Computed values

According to HISS, MgVRu2 (space group P4/mmm, No. 123) has a theoretical bandgap energy of 0.00 eV. At the HSE12s level, Ag10Zn2AsP (space group I4/mmm, No. 139) shows a theoretical bandgap energy of 0.00 eV. At the HSE12 level, a (111)-oriented surface of Mg2RuH6 (space group Fm-3m, No. 225) (d_slab = 7.6 Å) shows a theoretical bandgap energy of 4.89 eV. According to BEEF-vdW, CoCu2Al4 (space group C2/m, No. 12) has a theoretical bandgap energy of 0.00 eV. At the HSE06 hybrid DFT level, a (100)-oriented surface of Rb2KTcO4 (space group I-4, No. 82) (d_slab = 15.8 Å) shows a theoretical bandgap energy of 1.65 eV. At the HISS level, the (110) surface of Rb3CrH6 (space group Fm-3m) (12.3 Å film) shows a theoretical bandgap energy of 4.07 eV. According to HSE12, the (010) surface of Mg2Y2Cu (space group Ibam) (13.5 Å film) has a theoretical bandgap energy of 0.00 eV. At the HSE06 hybrid DFT level, Cs2K2Ta3BiO12 (space group Fmmm, No. 69) shows a theoretical bandgap energy of 1.38 eV. At the r2SCAN meta-GGA level, a (001)-oriented surface of SrI2-type europium(II) iodide (d_slab = 8.1 Å) shows a theoretical bandgap energy of 1.35 eV. According to HSE06 hybrid DFT, Cr5Mn (space group C2/m) has a theoretical bandgap energy of 0.00 eV. At the vdW-DF3-opt2 level, the (11-20) surface of HfAgZn (space group P-6m2) (11.3 Å film) shows a theoretical bandgap energy of 0.00 eV. At the TASK level, a (001)-oriented surface of Rb2TcBr2I4 (space group C2/m, No. 12) (d_slab = 6.3 Å) shows a theoretical bandgap energy of 0.00 eV.